Computed values

Crystal, Space group, Theory, Atomic volume [A^3/atom]
KPt, #194, PBE, 32.2